## HfTa3Nb4 in Im-3m
anisotropic Eliashberg theory in r²SCAN results
anisotropic Eliashberg Tc (r2SCAN): 15.6 K

## ordered Cd0.15Zn0.85O in Pm
DFT-r2SCAN results
lattice thermal conductivity along the most conductive direction at 300 K (BTE, r2SCAN): 13.94 W/mK

## Nb2Fe2SnTe in P-4m2, temperature: 300
r²SCAN+rVV10 results
κL along c at 300 K (r2SCAN-BTE): 23.05 W/mK

## BaInTeI in R3m
r²SCAN+rVV10 results
density ρ: 4.86 g/cm^3
energy above the lowest-energy combination of other phases: 130 meV atom⁻¹
cohesive energy per atom: 3.48 eV/atom

## FeTe2 in Pa-3, temperature: 300, grain: 50
Boltzmann equation in PET-MAD, on a structure that the potential relaxed and DFT didn't results
κl,avg (grain size 50 nm, 300 K, MLIP-BTE): 5.01 W/mK

## CsY4BiTe4 in R3m
DFT-r2SCAN results
ΔHf: -1.51 eV/atom

## CaPdSi3 in I4mm
DFT-PBEsol results
shear modulus μ: 38 GPa
Young's modulus (Y): 101 GPa

## Pb4CuSe4Cl in P3m1, wavelength: 248
HSE06 with independent particles, at long wavelengths results
HSE06 independent-particle refractive index in the long-wavelength limit: 3.44
long-wavelength birefringence in the independent-particle approximation with HSE06 bands: 0.113

## BeTa4Te4 in Pbam
rev-vdW-DF2 results
density ρ: 9.11 g/cm^3
energy above the lowest-energy combination of other phases: -43 meV atom⁻¹
total DOS at the Fermi energy: 0.53 per eV per atom

## Au2InGaTe4 in Pccm
strained cells' stresses (r²SCAN) results
longitudinal modulus M passed to AMSET: 31 GPa

## RbBiO2 in Pbcm
r²SCAN+rVV10 results
ΔHf: -1.45 eV/atom

## Lu5Co3 in P4/ncc
DFT-r2SCAN results
ΔHf: -0.08 eV/atom

## RuIr2ZnGa2Ge2 in Pnna
DFT-r2SCAN results
K0: 179 GPa

## magnesiochromite (magnesium chromite), (331)-oriented surface
DFT-r2SCAN results
γ_surf: 2.25 J/m^2

## Cu3CdO4 in Pm-3n
r²SCAN+U results
theoretical minimum direct band gap: 1.28 eV

## BiNb3SbTe5 in Fmm2, temperature: 600, bands: hse06, carriers: holes, doping: 19
phonons at Γ and the response to a field (r²SCAN+rVV10) results
total (electronic + ionic) dielectric constant passed to AMSET: 25.8
effective energy of the polar optical phonons: 20 meV